Relaxed structures from a DFT study of interstitial H near the interface of GeO2 on Ge(001)

They can include metastable forms and reference structures, such as a clean host or a free molecule. Learned potentials proposed many of the starting structures, and made any amorphous part.

A periodic cell (Ge124H7O63, net moment 1 μB), relaxed in r2SCAN:
194
Lattice="11.3532 0 0 0 11.3532 0 0.4811 -0.3806 28.5721" pbc="T T T"
O 4.996 4.821 0.089
H 4.306 9.302 0.054
O 5.771 0.568 0.549
O 3.148 2.829 0.79
O 8.566 8.244 0.758
H 11.109 5.431 0.987
Ge 7.186 1.368 1.306
Ge 2.022 7.447 1.322
Ge 9.748 9.479 1.314
Ge 1.96 1.66 1.438
Ge 4.263 4.026 1.498
Ge 10.159 4.369 1.538
Ge 3.847 9.186 1.491
Ge 7.437 7.131 1.635
Ge 8.584 11.192 2.645
Ge 0.165 2.755 2.748
Ge 2.935 5.627 2.749
Ge 0.171 8.402 2.667
Ge 3.031 11.19 2.709
Ge 5.892 2.787 2.824
Ge 5.723 8.362 2.846
Ge 8.715 5.61 3.016
Ge 10.056 1.266 4.079
Ge 1.505 9.888 4.147
Ge 4.472 1.257 4.162
Ge 1.536 4.196 4.194
Ge 7.173 9.86 4.171
Ge 7.241 4.171 4.303
Ge 4.39 6.909 4.266
Ge 10.193 7.047 4.27
Ge 3.004 2.724 5.535
Ge 8.693 2.691 5.587
Ge 2.949 8.423 5.561
Ge 8.66 8.458 5.574
Ge 11.446 11.258 5.586
Ge 5.799 5.543 5.705
Ge 0.184 5.584 5.684
Ge 5.838 11.255 5.659
Ge 1.551 1.329 6.968
Ge 7.276 1.312 7.05
Ge 10.085 4.133 7.025
Ge 7.255 7.019 7.011
Ge 4.383 9.815 7.012
Ge 10.054 9.847 7.043
Ge 4.383 4.101 7.062
Ge 1.601 7.012 7.059
Ge 2.958 -0.1 8.393
Ge 0.162 2.729 8.436
Ge 8.653 5.571 8.409
Ge 5.824 8.411 8.438
Ge 11.491 8.408 8.436
Ge 8.66 -0.101 8.486
Ge 5.833 2.707 8.456
Ge 2.993 5.565 8.466
Ge 4.379 1.29 9.836
Ge 7.245 4.164 9.843
Ge 10.069 6.973 9.84
Ge 1.571 9.83 9.836
Ge 10.107 1.315 9.879
Ge 1.566 4.143 9.874
Ge 4.432 6.978 9.876
Ge 7.225 9.827 9.887
Ge 5.749 -0.132 11.274
Ge 11.529 -0.125 11.276
Ge 2.997 2.713 11.278
Ge 8.678 2.768 11.254
Ge 5.831 5.541 11.294
Ge 11.478 5.557 11.259
Ge 3.007 8.428 11.258
Ge 8.659 8.385 11.27
Ge 7.171 1.364 12.583
Ge 1.564 6.995 12.62
Ge 1.622 1.255 12.706
Ge 4.397 4.135 12.728
Ge 10.096 4.147 12.726
Ge 7.236 6.973 12.697
Ge 10.108 9.801 12.676
Ge 4.373 9.821 12.777
Ge 8.586 -0.074 13.904
Ge 5.814 2.694 14.147
Ge 11.556 2.668 14.07
Ge 2.941 5.592 14.064
Ge 8.664 5.591 14.119
Ge 5.778 8.34 14.136
Ge 11.582 8.392 14.109
Ge 2.945 -0.156 14.267
Ge 10.05 1.214 15.35
Ge 7.285 9.825 15.364
Ge 1.599 4.117 15.483
Ge 7.255 4.151 15.523
Ge 10.162 6.967 15.506
Ge 4.228 7.026 15.594
Ge 4.47 1.222 15.655
Ge 1.575 9.7 15.771
Ge 9.143 8.888 16.629
Ge 8.935 2.867 16.746
Ge 10.908 10.747 16.712
Ge 5.602 5.441 16.793
Ge 3.306 3.025 16.905
Ge 11.311 5.279 16.854
Ge 5.938 11.059 16.937
O 10.044 4.12 17.298
Ge 2.78 8.142 17.406
O 4.536 4.189 17.466
H 6.803 0.535 17.891
H 6.981 6.872 18.051
H 0.517 5.718 18.192
O 6.145 6.413 18.241
O 8.352 8.414 18.207
O 11.014 0.275 18.276
O 8.461 2.162 18.317
O 2.507 2.572 18.435
Ge 4.521 9.651 18.376
O 2.076 7.278 18.93
O 3.842 -0.256 19.199
O 6.968 4.101 19.605
O 10.583 7.46 19.708
O 1.052 9.681 19.719
Ge 8.383 3.053 19.804
Ge 9.146 8.464 19.764
O 5.376 8.908 19.826
Ge 11.126 10.865 19.826
Ge 0.905 7.965 20.016
Ge 2.748 3.075 20.082
O 9.848 3.933 20.136
O 4.009 4.29 20.192
O 9.607 10.079 20.259
O 1.328 3.877 20.687
Ge 5.653 4.467 20.7
Ge 4.033 0.254 20.839
Ge 6.19 7.736 20.754
O 11.628 0.74 20.934
O 7.922 7.838 20.851
O 3.077 1.682 21.092
O 8.118 1.927 21.117
O 5.702 0.595 21.272
O 5.753 6.132 21.272
Ge 11.08 3.885 21.368
O 1.22 7.692 21.72
O 3.539 10.249 21.846
Ge 6.632 1.87 22.031
O 5.899 3.456 22.11
O 10.901 5.396 22.191
O 5.714 8.318 22.517
Ge 11.334 1.06 22.624
O 10.738 2.697 22.596
Ge 0.388 6.721 22.907
Ge 4.417 9.527 23.144
O 10.191 -0.103 23.201
O 1.398 0.973 23.647
O 7.028 1.51 23.679
O 3.445 2.91 23.66
O 10.379 7.541 23.683
O 7.688 6.295 23.759
Ge 6.101 7.018 23.83
O 4.616 6.089 24.002
O 1.654 6.256 24.04
O 3.279 8.594 24.046
H 3.953 3.6 24.102
O 5.114 10.779 24.101
Ge 6.635 0.104 24.615
Ge 2.136 2.246 24.596
Ge 3.158 6.941 24.618
O 7.983 10.35 24.563
Ge 9.219 6.671 24.679
Ge 9.598 -0.31 24.843
O 0.961 3.501 24.878
O 6.04 8.221 25.097
O 10.049 5.217 25.163
H 9.581 0.975 25.646
O 10.465 9.736 25.578
O 2.822 1.524 26.03
Ge 11.268 4.285 26.017
O 8.694 7.61 26.061
O 6.442 0.676 26.251
O 3.123 6.808 26.351
O 1.685 10.201 26.441
Ge 7.047 8.003 26.521
O 10.4 2.997 26.833
O 0.459 7.718 26.926
Ge 11.531 9.438 26.903
Ge 2.647 0.149 27.075
O 0.938 5.09 27.194
O 6.335 6.582 27.228
O 4.198 10.752 27.387
Ge 1.748 6.641 27.48
O 6.876 9.459 27.451
Ge 5.925 10.953 27.523
O 8.111 4.367 27.629
Ge 9.333 3.234 28.225
Ge 6.929 5.417 28.42
O 10.821 9.929 28.425
O 1.778 0.626 28.508
O 8.567 1.663 28.5

A periodic cell (Ge124H7O63, net moment 1 μB), relaxed in r2SCAN:
194
Lattice="11.3532 0 0 0 11.3532 0 0.4811 -0.3806 28.5721" pbc="T T T"
O 4.992 4.844 0.096
H 4.356 9.281 0.056
O 5.9 0.389 0.495
O 3.158 2.825 0.813
O 8.581 8.268 0.766
H 11.136 5.417 0.977
Ge 7.221 1.32 1.252
Ge 2.056 7.427 1.282
Ge 9.776 9.488 1.308
Ge 1.96 1.661 1.447
Ge 4.285 4.027 1.498
Ge 10.17 4.359 1.508
Ge 3.866 9.18 1.483
Ge 7.427 7.138 1.566
Ge 0.203 8.386 2.637
Ge 8.62 11.197 2.65
Ge 3.042 11.182 2.703
Ge 5.917 2.75 2.777
Ge 0.175 2.767 2.757
Ge 2.96 5.631 2.751
Ge 5.741 8.361 2.84
Ge 8.707 5.612 2.964
Ge 4.49 1.254 4.147
Ge 10.078 1.271 4.091
Ge 1.521 9.87 4.141
Ge 1.555 4.207 4.196
Ge 10.196 7.042 4.233
Ge 7.194 9.862 4.163
Ge 7.259 4.152 4.264
Ge 4.413 6.91 4.272
Ge 3.028 2.728 5.532
Ge 8.706 2.7 5.587
Ge 2.968 8.423 5.574
Ge 8.683 8.459 5.563
Ge 0.119 11.254 5.587
Ge 5.83 5.527 5.688
Ge 0.189 5.595 5.673
Ge 5.857 11.258 5.653
Ge 1.578 1.331 6.966
Ge 10.1 4.143 7.025
Ge 7.284 7.011 6.999
Ge 4.404 9.824 7.015
Ge 10.074 9.848 7.045
Ge 7.289 1.318 7.053
Ge 4.41 4.105 7.065
Ge 1.605 7.013 7.069
Ge 2.984 -0.088 8.405
Ge 0.185 2.739 8.43
Ge 8.685 5.587 8.424
Ge 5.845 8.405 8.424
Ge 8.682 -0.092 8.491
Ge 5.858 2.716 8.477
Ge 3.019 5.574 8.474
Ge 0.155 8.422 8.461
Ge 4.396 1.301 9.862
Ge 10.134 1.331 9.882
Ge 1.586 4.148 9.879
Ge 7.273 4.189 9.858
Ge 4.452 7 9.889
Ge 10.096 6.984 9.882
Ge 1.597 9.848 9.856
Ge 7.243 9.818 9.872
Ge 0.201 -0.103 11.295
Ge 5.775 -0.148 11.272
Ge 3.007 2.736 11.304
Ge 8.725 2.803 11.262
Ge 0.192 5.583 11.301
Ge 5.851 5.566 11.312
Ge 3.031 8.45 11.29
Ge 8.664 8.404 11.295
Ge 7.213 1.361 12.531
Ge 1.633 1.281 12.746
Ge 4.406 4.169 12.742
Ge 1.637 7.017 12.702
Ge 7.245 6.991 12.738
Ge 10.133 9.814 12.682
Ge 10.153 4.174 12.754
Ge 4.392 9.837 12.821
Ge 8.634 -0.026 13.886
Ge 0.254 2.719 14.147
Ge 5.818 2.673 14.065
Ge 8.706 5.619 14.143
Ge 11.584 8.406 14.14
Ge 3.025 5.627 14.194
Ge 5.805 8.37 14.213
Ge 2.993 -0.083 14.313
Ge 7.319 9.9 15.343
Ge 10.047 1.273 15.373
Ge 7.218 4.132 15.381
Ge 1.658 4.168 15.602
Ge 10.176 7 15.582
Ge 4.52 1.32 15.689
Ge 1.523 9.821 15.741
Ge 4.321 7.061 15.786
Ge 9.143 8.962 16.626
Ge 8.841 2.921 16.705
Ge 10.861 10.815 16.761
Ge 5.992 -0.209 16.921
Ge 11.3 5.29 16.945
Ge 3.452 3.157 17.012
O 9.949 4.182 17.214
Ge 2.874 8.442 17.332
H 7.069 5.704 17.407
O 4.805 4.207 17.533
Ge 5.548 5.834 17.546
H 6.873 0.602 17.869
O 8.278 8.7 18.176
O 8.316 2.264 18.272
O 10.879 0.282 18.354
H 0.413 5.561 18.358
Ge 4.599 9.835 18.445
O 2.636 2.69 18.518
O 1.931 7.408 18.518
O 3.829 -0.102 19.207
O 5.361 6.523 19.201
O 10.505 7.502 19.458
O 1.027 9.689 19.638
O 7.008 4.228 19.747
Ge 9.055 8.487 19.724
Ge 8.369 3.091 19.8
Ge 0.83 7.962 19.786
O 5.493 9.161 19.83
Ge 11.083 10.839 19.888
O 9.934 3.812 20.037
Ge 2.805 3.127 20.199
O 4.057 4.336 20.383
O 9.623 10.003 20.41
Ge 6.065 7.609 20.452
O 1.351 3.92 20.723
O 7.821 7.722 20.673
Ge 4.025 0.292 20.889
Ge 5.705 4.499 20.898
O 11.667 0.682 20.985
O 8.133 1.919 21.073
O 3.059 1.709 21.177
O 5.707 0.616 21.262
Ge 11.081 3.852 21.351
O 1.206 7.514 21.436
O 5.964 6.104 21.614
O 3.503 10.286 21.851
Ge 6.688 1.822 22.05
O 10.806 5.372 22.122
O 5.962 3.398 22.227
O 5.596 8.297 22.307
O 10.743 2.677 22.59
Ge 11.346 1.043 22.664
Ge 11.711 6.706 22.757
Ge 4.433 9.46 23.069
O 10.191 -0.109 23.23
Ge 6.063 6.832 23.433
O 10.363 7.548 23.537
O 7.713 6.187 23.637
O 1.403 0.975 23.694
O 7.147 1.384 23.657
O 3.482 2.906 23.687
O 4.528 5.989 23.861
O 1.614 6.277 23.901
H 3.887 3.708 24.043
O 3.237 8.572 23.958
O 5.131 10.707 24.059
Ge 9.194 6.649 24.526
Ge 3.148 6.907 24.494
Ge 6.653 0.002 24.583
Ge 2.155 2.267 24.608
O 8 10.244 24.576
O 6.003 8.028 24.79
O 0.992 3.539 24.85
Ge 9.595 10.974 24.861
O 10.086 5.251 25.09
O 10.507 9.675 25.559
H 9.552 0.884 25.698
O 8.641 7.573 25.915
Ge 11.266 4.312 25.967
O 2.811 1.556 26.062
O 6.433 0.613 26.207
O 3.089 6.773 26.239
Ge 6.946 7.892 26.248
O 1.694 10.211 26.463
O 10.399 3.014 26.78
Ge 11.546 9.436 26.914
O 0.467 7.723 27.013
Ge 2.634 0.176 27.094
O 6.292 6.497 27.076
O 0.921 5.089 27.181
O 6.701 9.313 27.233
Ge 1.778 6.619 27.425
O 4.175 10.81 27.487
Ge 5.919 10.872 27.462
O 8.107 4.344 27.619
Ge 9.35 3.225 28.183
Ge 6.914 5.436 28.329
O 10.81 9.957 28.418
O 1.75 0.655 28.523
O 8.598 1.646 28.465

A periodic cell (Ge124H7O63, charge +1), relaxed in r2SCAN:
194
Lattice="11.3532 0 0 0 11.3532 0 0.4811 -0.3806 28.5721" pbc="T T T"
O 5 4.834 0.115
H 4.346 9.292 0.064
O 5.784 0.571 0.587
O 3.157 2.826 0.829
O 8.577 8.233 0.789
H 11.149 5.422 1.016
Ge 7.208 1.367 1.313
Ge 2.032 7.437 1.29
Ge 9.761 9.476 1.313
Ge 1.969 1.649 1.451
Ge 4.277 4.027 1.516
Ge 10.181 4.357 1.527
Ge 3.862 9.171 1.49
Ge 7.45 7.114 1.652
Ge 0.193 8.397 2.656
Ge 3.053 11.178 2.712
Ge 8.599 11.189 2.651
Ge 0.176 2.749 2.758
Ge 5.914 2.788 2.831
Ge 2.941 5.633 2.75
Ge 5.734 8.354 2.857
Ge 8.742 5.596 3.019
Ge 10.068 1.261 4.088
Ge 1.521 9.877 4.149
Ge 4.491 1.254 4.16
Ge 1.549 4.195 4.195
Ge 7.185 9.858 4.172
Ge 7.261 4.168 4.311
Ge 4.397 6.906 4.276
Ge 10.215 7.044 4.263
Ge 3.02 2.721 5.532
Ge 8.706 2.688 5.597
Ge 2.96 8.42 5.578
Ge 8.677 8.454 5.567
Ge 0.111 11.253 5.587
Ge 5.815 5.541 5.707
Ge 0.199 5.582 5.685
Ge 5.853 11.252 5.661
Ge 1.567 1.328 6.966
Ge 10.098 4.135 7.028
Ge 7.27 7.024 7.008
Ge 4.397 9.819 7.017
Ge 10.069 9.841 7.041
Ge 7.288 1.306 7.056
Ge 4.402 4.095 7.061
Ge 1.608 7.001 7.071
Ge 2.973 -0.096 8.396
Ge 0.175 2.728 8.434
Ge 8.666 5.578 8.408
Ge 0.147 8.408 8.445
Ge 5.837 8.414 8.439
Ge 8.679 -0.105 8.489
Ge 5.848 2.704 8.462
Ge 3.019 5.559 8.471
Ge 4.391 1.292 9.847
Ge 7.262 4.171 9.838
Ge 1.586 9.831 9.835
Ge 10.124 1.313 9.88
Ge 1.584 4.136 9.871
Ge 4.449 6.982 9.878
Ge 10.071 6.978 9.854
Ge 7.238 9.829 9.888
Ge 8.699 2.782 11.244
Ge 0.193 -0.129 11.277
Ge 5.77 -0.127 11.282
Ge 3.006 2.713 11.292
Ge 5.85 5.546 11.294
Ge 11.511 5.568 11.254
Ge 3.018 8.428 11.257
Ge 8.663 8.399 11.29
Ge 7.189 1.391 12.577
Ge 1.573 7.014 12.636
Ge 1.633 1.244 12.717
Ge 10.145 4.143 12.705
Ge 4.396 4.164 12.723
Ge 7.248 6.962 12.714
Ge 10.118 9.815 12.683
Ge 4.385 9.813 12.771
Ge 8.613 -0.033 13.896
Ge 5.763 2.687 14.131
Ge 11.582 2.674 14.084
Ge 2.926 5.588 14.088
Ge 8.762 5.623 14.101
Ge 11.573 8.394 14.128
Ge 5.816 8.366 14.153
Ge 2.988 -0.141 14.271
Ge 7.321 9.862 15.341
Ge 10.092 1.214 15.37
Ge 7.42 4.009 15.352
Ge 1.611 4.111 15.523
Ge 10.202 6.971 15.589
Ge 4.157 7.122 15.583
Ge 4.494 1.214 15.685
Ge 1.534 9.787 15.732
H 6.765 5.127 16.387
Ge 9.163 8.938 16.605
Ge 8.986 2.826 16.8
Ge 10.888 10.762 16.759
Ge 3.302 2.983 16.932
Ge 11.344 5.261 16.932
Ge 6.024 11.106 16.939
Ge 5.31 5.656 17.114
O 10.002 4.165 17.29
Ge 2.896 8.456 17.339
O 4.654 4.071 17.438
H 6.901 0.619 17.84
O 8.362 8.779 18.195
O 8.392 2.202 18.342
H 0.552 5.573 18.299
O 10.827 0.208 18.36
O 2.488 2.555 18.442
O 6.054 6.536 18.421
Ge 4.674 9.759 18.462
O 2.056 7.401 18.576
O 3.93 -0.196 19.259
O 10.63 7.481 19.369
O 1.09 9.706 19.614
O 6.926 4.125 19.673
Ge 9.173 8.425 19.701
Ge 0.922 7.976 19.81
O 5.448 8.867 19.803
Ge 8.339 3.083 19.852
Ge 11.107 10.807 19.909
Ge 6.27 7.34 19.989
Ge 2.716 3.046 20.109
O 9.847 3.909 20.096
O 4.014 4.215 20.169
O 7.929 7.543 20.537
O 9.716 9.893 20.494
O 1.297 3.902 20.622
Ge 5.611 4.467 20.801
Ge 4.024 0.276 20.934
O 11.623 0.699 20.979
O 2.987 1.66 21.123
O 8.102 1.97 21.171
O 5.664 6.182 21.167
O 5.683 0.693 21.302
Ge 11.064 3.901 21.349
O 1.226 7.591 21.482
O 3.522 10.275 21.899
Ge 6.631 1.908 22.12
O 10.863 5.431 22.12
O 5.896 3.499 22.219
O 10.754 2.723 22.586
O 5.698 8.44 22.587
Ge 11.319 1.076 22.665
Ge 0.409 6.743 22.803
O 10.132 -0.036 23.236
Ge 4.433 9.529 23.187
O 10.431 7.585 23.615
O 1.374 0.986 23.693
O 7.046 1.517 23.747
O 3.442 2.905 23.668
O 7.704 6.43 23.713
Ge 6.115 7.186 23.78
O 1.701 6.28 23.891
O 4.665 6.164 23.978
H 3.968 3.585 24.106
O 3.227 8.655 24.096
O 5.051 10.861 24.136
Ge 2.135 2.262 24.623
Ge 9.236 6.739 24.618
Ge 3.182 6.968 24.558
O 7.958 10.35 24.603
Ge 6.598 0.096 24.654
Ge 9.558 -0.283 24.881
O 0.979 3.542 24.88
O 10.059 5.267 25.099
O 6.037 8.258 25.18
O 10.482 9.773 25.571
H 9.535 0.985 25.708
Ge 11.242 4.321 25.983
O 8.736 7.632 26.05
O 2.818 1.548 26.062
O 6.45 0.672 26.298
O 3.086 6.742 26.289
Ge 7.091 8.019 26.541
O 1.701 10.207 26.468
O 10.379 3.018 26.791
O 0.454 7.739 26.931
Ge 11.535 9.459 26.9
Ge 2.664 0.158 27.09
O 0.871 5.111 27.208
O 6.38 6.608 27.28
Ge 1.738 6.638 27.433
O 6.916 9.458 27.519
O 4.206 10.767 27.455
Ge 5.944 10.939 27.56
O 8.113 4.355 27.651
Ge 9.352 3.229 28.209
Ge 6.943 5.415 28.436
O 10.815 9.934 28.429
O 1.782 0.632 28.525
O 8.604 1.654 28.518

A periodic cell (Ge124H7O63, net moment 1 μB), relaxed in r2SCAN:
194
Lattice="11.3532 0 0 0 11.3532 0 0.4811 -0.3806 28.5721" pbc="T T T"
O 5 4.832 0.09
H 4.351 9.284 0.057
O 5.87 0.421 0.468
O 3.149 2.824 0.807
O 8.576 8.259 0.767
H 11.12 5.428 1.005
Ge 7.201 1.323 1.244
Ge 2.042 7.439 1.293
Ge 9.766 9.481 1.316
Ge 1.957 1.652 1.436
Ge 4.275 4.026 1.492
Ge 10.157 4.361 1.517
Ge 3.859 9.182 1.483
Ge 7.421 7.131 1.574
Ge 8.595 11.192 2.642
Ge 0.161 2.755 2.743
Ge 2.943 5.628 2.744
Ge 0.185 8.384 2.651
Ge 3.03 11.179 2.705
Ge 5.899 2.748 2.78
Ge 5.727 8.353 2.839
Ge 8.692 5.605 2.975
Ge 4.472 1.25 4.15
Ge 10.056 1.266 4.081
Ge 1.504 9.871 4.144
Ge 1.535 4.197 4.186
Ge 10.179 7.035 4.242
Ge 7.174 9.857 4.16
Ge 7.236 4.15 4.27
Ge 4.392 6.907 4.268
Ge 3.003 2.721 5.529
Ge 8.685 2.692 5.584
Ge 2.946 8.418 5.572
Ge 8.658 8.453 5.564
Ge 0.093 11.251 5.583
Ge 5.802 5.527 5.69
Ge 0.169 5.581 5.671
Ge 5.835 11.249 5.653
Ge 1.546 1.328 6.967
Ge 7.265 1.312 7.048
Ge 10.073 4.136 7.025
Ge 7.25 7.016 7.004
Ge 4.377 9.819 7.016
Ge 10.047 9.845 7.04
Ge 4.38 4.1 7.058
Ge 1.582 7.004 7.061
Ge 2.953 -0.096 8.403
Ge 0.151 2.731 8.435
Ge 8.646 5.578 8.418
Ge 5.812 8.408 8.438
Ge 11.477 8.41 8.448
Ge 8.654 -0.099 8.487
Ge 5.826 2.709 8.463
Ge 2.989 5.564 8.47
Ge 1.562 9.832 9.845
Ge 4.364 1.304 9.851
Ge 10.092 1.323 9.885
Ge 1.553 4.147 9.877
Ge 7.231 4.177 9.852
Ge 4.421 6.982 9.889
Ge 10.054 6.981 9.865
Ge 7.208 9.833 9.883
Ge 5.745 -0.117 11.284
Ge 11.517 -0.121 11.281
Ge 2.979 2.732 11.298
Ge 8.672 2.792 11.264
Ge 5.814 5.548 11.319
Ge 11.492 5.575 11.283
Ge 2.989 8.424 11.282
Ge 8.623 8.393 11.286
Ge 7.149 1.404 12.589
Ge 1.593 1.273 12.716
Ge 10.102 4.172 12.733
Ge 1.569 7.002 12.69
Ge 7.215 6.975 12.736
Ge 10.08 9.811 12.667
Ge 4.354 4.166 12.76
Ge 4.361 9.821 12.781
Ge 8.58 -0.037 13.883
Ge 11.544 2.698 14.103
Ge 8.687 5.604 14.146
Ge 11.52 8.396 14.129
Ge 5.772 2.727 14.157
Ge 2.946 5.606 14.193
Ge 5.745 8.332 14.192
Ge 2.957 -0.116 14.254
Ge 7.288 9.851 15.319
Ge 9.993 1.276 15.353
Ge 7.198 4.2 15.485
Ge 1.582 4.094 15.577
Ge 10.147 6.986 15.605
Ge 4.472 1.225 15.67
Ge 1.463 9.838 15.681
Ge 4.269 7.008 15.752
H 6.435 5.213 16.34
Ge 9.11 8.958 16.644
Ge 8.827 2.903 16.737
Ge 10.822 10.834 16.758
Ge 5.976 11.081 16.914
Ge 3.293 2.952 16.984
Ge 11.275 5.256 16.951
O 9.919 4.168 17.278
Ge 2.804 8.442 17.25
O 4.603 4.079 17.434
H 6.824 0.577 17.86
O 8.241 8.781 18.206
O 10.934 0.31 18.342
O 8.409 2.146 18.292
H 0.42 5.56 18.348
Ge 4.104 5.552 18.432
Ge 4.566 9.737 18.394
O 2.474 2.607 18.549
O 1.785 7.513 18.453
O 3.879 -0.182 19.208
O 5.699 6.124 19.388
O 10.463 7.59 19.493
Ge 9.03 8.591 19.749
Ge 8.613 2.982 19.809
O 7.447 4.287 19.778
Ge 0.787 8.038 19.808
O 5.307 8.865 19.764
O 1.038 9.76 19.757
Ge 11.097 10.923 19.908
O 10.257 3.53 19.995
O 4.199 4.282 20.074
Ge 2.881 3.042 20.188
O 9.611 10.116 20.408
Ge 5.951 4.607 20.647
Ge 6.104 7.53 20.563
O 7.831 7.834 20.746
Ge 4.144 0.21 20.878
O 1.578 3.914 20.934
O 11.697 0.78 20.991
O 8.263 1.859 21.106
O 5.846 0.47 21.22
O 3.271 1.686 21.186
Ge 11.245 3.808 21.4
O 1.218 7.508 21.42
O 6.08 6.046 21.735
Ge 6.727 1.806 21.941
O 5.903 3.333 21.872
O 3.563 10.247 21.86
O 10.85 5.365 22.035
O 5.604 8.244 22.346
Ge 11.44 1.062 22.703
O 10.864 2.71 22.7
Ge 11.728 6.689 22.741
Ge 4.466 9.431 23.106
O 10.306 -0.116 23.249
Ge 6.102 6.775 23.505
O 10.381 7.514 23.54
O 7.032 1.499 23.623
O 1.526 0.991 23.689
O 3.579 2.943 23.72
O 7.748 6.127 23.742
O 4.549 5.963 23.927
O 1.641 6.257 23.875
H 3.92 3.795 24.027
O 3.262 8.556 23.996
O 5.149 10.694 24.081
Ge 6.651 0.079 24.547
Ge 3.156 6.888 24.518
O 8.014 10.341 24.491
Ge 2.254 2.284 24.627
Ge 9.24 6.625 24.574
O 6.056 8.023 24.81
O 1.093 3.546 24.924
Ge 9.612 11.018 24.851
O 10.165 5.232 25.089
O 10.44 9.696 25.607
H 9.576 0.945 25.662
Ge 11.314 4.293 26.002
O 8.689 7.562 25.956
O 2.898 1.546 26.071
O 6.452 0.641 26.193
O 3.08 6.748 26.259
Ge 6.993 7.896 26.274
O 1.664 10.244 26.416
O 10.42 3 26.794
Ge 11.539 9.449 26.913
O 0.475 7.735 26.975
Ge 2.664 0.153 27.072
O 6.308 6.516 27.101
O 0.91 5.099 27.242
O 6.768 9.34 27.229
Ge 1.768 6.633 27.445
O 4.195 10.738 27.416
Ge 5.936 10.878 27.428
O 8.118 4.35 27.606
Ge 9.352 3.227 28.185
Ge 6.921 5.427 28.335
O 10.841 9.948 28.442
O 1.784 0.618 28.509
O 8.596 1.651 28.469
